When HfZrTa4Mo2C6 (Pm) is calculated with HSE06, the mean atomic volume is 12.3 Å³ per atom. We ran r²SCAN+rVV10 on a neutral Ni vacancy (site 4 of 5) in Ni5Cu7 (Pmm2) (48-atom cell, Ni-rich) (remark: doubtful: it includes the strain energy of another functional's geometry) and found that its E_f is 1.66 eV. When a (010) slab of R-diniobium pentoxide (9.6 Å thick layer) is calculated with r²SCAN+D3(BJ), the E_vac − E_VBM is 6.59 eV. Experimentally, Nb2O5 (phase not stated) has an ionisation energy of 7.79 eV. When a (100) slab of Fe6Ga2Al (C2/m) (5.9 Å thick layer) is calculated with PBEsol, the calculated energy gap is 0.00 eV. When a (110) slab of lithium iodide (LiI) (Fm-3m) (6.3 Å thick layer) is calculated with LDA, the calculated energy gap is 3.08 eV. Experimentally, bulk LiI (NaCl structure, Fm-3m) has a band gap of 6.1 eV. We ran GW (G0W0@r²SCAN) on BaZnCO3F2 (P6_3/m) and found that its calculated largest gap near EF is 7.941 eV and its calculated gap between the highest occupied and lowest unoccupied levels is 7.941 eV. We ran MACE-MPA-0 (machine-learned potential) on a neutral Al vacancy (V_{Al}) (next to 3 As and 1 Sb) in InAl3As3Sb (P1) (supercell size: 32 atoms, reference: pure elements) and found that its E_f is 2.19 eV. We ran PBEsol on a neutral As vacancy in Y6As2PS3 (P-1) (36-atom cell, from the pure elements) and found that its E_f is 3.41 eV. We ran PBEsol on a neutral Mg-on-Sn antisite defect (Mg_{Sn}) in Mg2Au4CuSn (R-3m) (32-site supercell) and found that its electronic density of states near the Fermi level (within about 0.4 eV) is 0.283 states/eV per atom. We ran HSE06 on a neutral vanadium-on-Ta antisite defect (site 3 of 3) in Ta4NbVN6 (P-6) (supercell size: 36 atoms, reference: pure elements) (remark: doubtful: it includes the strain energy of another functional's geometry) and found that its E_f is 1.03 eV. When Ti3Ta2NbGeSi2 (Amm2) is calculated with PBEsol, the bulk modulus is 184 GPa. We ran r2SCAN on BaCa2MgSi2O8 (P-3) and found that its CBM effective mass is 0.43 mₑ. We ran PET-OMat-S (machine-learned potential) on Ca4Tl4S4Br3Cl (R3m) (remark: doubtful: it includes the strain energy of another functional's geometry) and found that its ΔE_mix vs. R3m CaTlSCl and R3m CaTlSBr is 0.005 meV per atom. We ran HSE06+D3(BJ) on TiMo4S8Se2 (Cm) and found that its electronic density of states near the Fermi level (within about 0.4 eV) is 0.214 states/eV per atom. We ran r2SCAN on SrCaCuSb (I-4m2) and found that its bulk modulus is 40 GPa. We ran LDA on Ni at the Cu position (Ni_{Cu}) in KCuS (Pnma) (on 1 of 8 sublattice sites) (remark: doubtful: it includes the strain energy of another functional's geometry) and found that its ΔE_sub is 0.92 eV. We ran LMBJ on a neutral N vacancy (V_{N}) (next to 2 Al and 2 B) in AlBN2 (P-4m2) (32-site supercell) (remark: doubtful) and found that its total magnetization of the cell is 0.500 μB and its maximum local spin moment is 0.121 μB. We ran PET-MAD-S 1.6 (machine-learned potential) on Ba6Zn3InGe4 (C2) and found that its mean atomic volume is 31.7 Å³ per atom. When an atomically thin sheet of Te2As2S (R-3m) (3-layer slab) is calculated with vdW-DF-cx, the E_vac − E_VBM is 4.87 eV. We ran HSE06 on an atomically thin sheet of AuInTe2 and found that its unit-cell edge length a is 7.007 Å, its lattice constant b is 7.299 Å and its geometric thickness (center to center of the outermost atoms) is 3.182 Å. When Y4Au3Al (Pmm2) is calculated with LDA, the electronic density of states near the Fermi level (within about 0.4 eV) is 0.881 states/eV per atom. We ran PBEsol on Nb2Co3Cu (Ama2) and found that its magnetic moment per atom is 0.09 μ_B/atom. We ran TASK on a neutral Zn vacancy (V_{Zn}) in CaCu2Zn3 (P6/mmm) (36-site supercell) and found that its electronic density of states near the Fermi level (within about 0.4 eV) is 0.406 states/eV per atom. When a (110) slab of BaAg3Sb2 (C2/m) (13.2 Å thick layer) is calculated with PBEsol, the vacuum work function is 3.52 eV. We ran PBEsol on Fe at the Ru position (Fe_{Ru}) in Ti2TaRu4Al (P4/mmm) (on 1 of 16 sublattice sites) and found that its electronic density of states near the Fermi level (within about 0.4 eV) is 0.226 states/eV per atom. We ran r²SCAN+rVV10 on a (010) slab of Ti4FeNi (Cmmm) (14.3 Å thick layer) (remark: doubtful) and found that its electronic density of states near the Fermi level (within about 0.2 eV) is 0.866 states/eV per atom, its spin polarization P close to the Fermi level is 10.74 % and its maximum local spin moment is 1.592 μB. When Ba6ZrO8 (I4/mmm) is calculated with optB88-vdW, the calculated largest gap near EF is 2.709 eV and the calculated gap between the highest occupied and lowest unoccupied levels is 2.709 eV. When Cl at the Br position (Cl_{Br}) in C2NH8Br (P2_1/m) (on 1 of 4 sublattice sites) is calculated with HSE06+D3, the unit-cell edge length a is 4.498 Å, the lattice constant b is 6.086 Å, the lattice constant c is 8.269 Å, the mean distance between the dopant and its 3 nearest neighbours is 2.177 Å and the volumetric strain based on volume per atom is -1.703 %. We ran LDA on a neutral K vacancy (V_{K}) (4-fold site) in K3TcC4N4O2 (P-1) (supercell size: 28 atoms, reference: pure elements) (remark: doubtful: it includes the strain energy of another functional's geometry) and found that its E_f is 4.93 eV. When a neutral Ti vacancy (V_{Ti}) (site 2 of 2) in Ti3Sb (I4/mmm) (36-site supercell) is calculated with r2SCAN, the average outward relaxation of the first-neighbor shell around the defect is -0.004 Å and the maximum change in position of a host atom is 0.053 Å. When RuCoPbO6 (P312) is calculated with PBEsol, the elastic constant C13 is 49.36 GPa, the elastic constant C33 is 79.02 GPa, the elastic constant C44 is 49.07 GPa, the maximum local spin moment is 0.542 μB, the ν (Hill average) is 0.260 and the vL (polycrystal) is 4.743 km s⁻¹. When a sheet of YBr3 (R-3) (3 layers) is calculated with PET-MAD-S 1.6+D3(BJ) (machine-learned potential), the cleavage energy is 0.19 J/m².